Simulation summary

At the CHGNet 0.3.0 (machine-learned potential) level, SnSi3 in P3m1 (remark: without LO-TO splitting) shows a highest zone-center phonon frequency of 344 cm⁻¹.

According to PBEsol, rhombohedral CuAlC2O6 in #148 has a lattice constant a of 4.574 Å, a lattice constant c of 14.90 Å, a density of 3.886 g/cm³, a mean distance to the nearest neighbour of 1.447 Å, a shortest distance from Cu to its first shell of neighbours of 2.241 Å and a longest distance from Cu to its first shell of neighbours of 2.241 Å.

According to PBEsol, trigonal ZrNb2Mo3N6 (zirconium niobium molybdenum nitride) in #156 has a calculated band gap of 0.0 eV.

At the PBEsol level, SnGeSi2O8 in Pmmm (+0.5% uniaxial strain along [010]) shows a hole mass (harmonic mean over directions) of 1.345 m_e, an energy relative to the unstrained cell of 0.256 meV/atom and a uniaxial stress, positive in tension of 2.102 GPa.

According to PBEsol, tetragonal NaCuS (sodium copper sulfide) in #129 (+3% biaxial strain parallel to (001), zero out-of-plane strain) has a calculated smallest direct gap of 0.173 eV.

At the HSE06 level, a freestanding sheet of SbInSe2Te (using the SbGaSe2Te cell parameters) (remark: doubtful) shows an ionization potential of 4.7 eV.

At the rSCAN level, orthorhombic InAuO (indium gold oxide) in #67 (remark: doubtful: it includes the strain energy of another functional's geometry) shows a formation energy of -0.4 eV per atom.

According to EAM (force field), Co3Pt in Pm-3m has a lowest optical phonon at the zone centre (negative if imaginary) of 150.4 cm⁻¹.